| Crystal | Symmetry | Theory | Remark | Mixing enthalpy with respect to R3 Al7P4Sb3 and R3 Al7P4As3 [meV per atom] |
|---|---|---|---|---|
| Al7P4Sb2As | P1, triclinic | DFT (LDA) | doubtful: it includes the strain energy of another functional's geometry | 4.172 |